Task: estimate the r2SCAN+rVV10 result for ordered FeI2.5Br0.5 in Cm, No. 8.
Answer: avg. NN distance at the Fe site (6 neighbors) 2.730 Å

Task: estimate the PBEsol result for NiCo2Al3 in I4/mmm, No. 139.
Answer: formation enthalpy -0.6 eV atom⁻¹

Q: What does OFR2 give for Hf2MnCo3 in R-3m (-1% biaxial strain in the (0001) plane)?
A: The DOS within ~0.2 eV of E_F is 1.142 states/eV per atom, the DOS spin polarization near E_F is -4.50 % and the maximum local spin moment is 2.237 μB.

Q: What does HSE06+D3(BJ) give for PtSn2Ta2S10 in P-3m1?
A: The DOS within ~0.4 eV of E_F is 0.189 states/eV per atom.

Q: What does optB88-vdW give for BaSe2Mo2O11 in Cmc21, No. 36 (+1.5% biaxial strain in the (010) plane)?
A: The electron effective mass is 2.17 m0.

Task: estimate the rVV10 result for C26H12S8 in P-1 (remark: doubtful: the cell may not be fully relaxed).
Answer: direction-averaged hole mass m_h (harmonic mean) 1.130 m0

Task: estimate the MACE-MPA-0+D3(BJ) (machine-learned potential) result for Sb4S3Se2Te in P3m1, No. 156 (-1.5% uniaxial strain along [1-100]).
Answer: elastic strain energy 0.699 meV atom⁻¹ and uniaxial tensile stress (negative in compression) -0.562 GPa

Task: estimate the PBEsol+D3(BJ) result for CH3Br in Cmc21, No. 36 (remark: without LO-TO splitting).
Answer: top zone-centre optical mode 3071 cm^-1

Task: estimate the PBEsol result for LaYAl2O6 in Imm2, No. 44.
Answer: formation enthalpy -3.4 eV atom⁻¹

Task: estimate the MACE-MPA-0 (machine-learned potential) result for Ba3MgTa2O9 in P-3m1, No. 164.
Answer: formation enthalpy -3.2 eV atom⁻¹

Task: estimate the sX-LDA result for MgCdGe2O4 in Pmm2, No. 25.
Answer: calculated bandgap energy 0.9 eV

Task: estimate the r2SCAN+rVV10 result for C8H18P2O4 in C2/m (remark: doubtful: the cell isn't fully relaxed).
Answer: calculated bandgap energy 4.4 eV

Task: estimate the r2SCAN+rVV10 result for C12H4I4Se2S4 in P-1, No. 2.
Answer: unit cell dimension a 7.383 Å, cell length b 8.353 Å, unit-cell edge length c 8.865 Å, density 3.436 g/cm³, mean nearest-neighbor separation 1.496 Å and shortest S–X distance (X in the first shell) 1.711 Å

Q: What does PBEsol give for InGaPAs in Pmm2, No. 25 (-1.6% biaxial strain in the (001) plane)?
A: The average volume per atom is 24 Å³ per atom.

Task: estimate the MS1 result for Ti4CuAl5 in P4/mmm, No. 123 (remark: doubtful: it includes the strain energy of another functional's geometry).
Answer: formation enthalpy -0.4 eV atom⁻¹

Task: estimate the r²SCAN result for NbMo8 in I4/mmm, No. 139 (-1% biaxial strain in the (001) plane).
Answer: average volume per atom 16 Å³ per atom